We ran r2SCAN on Pd7Mo in I4/mmm and found that its density is 11.71 g/cm³, its formation energy with respect to competing phases is 35 meV per atom, its E_coh is 4.35 eV atom⁻¹ and its total DOS at the Fermi energy is 0.78 per eV per atom.
We ran r2SCAN on Cu4Zr4Si4As4H in P4mm (no spin) and found that its density is 6.54 g/cm³, its E_coh is 4.73 eV atom⁻¹ and its total DOS at the Fermi energy is 0.357 per eV per atom.